## YSc4SbAs4 [#87]
r²SCAN results
magnetic moment per atom: 0.00 Bohr magnetons per atom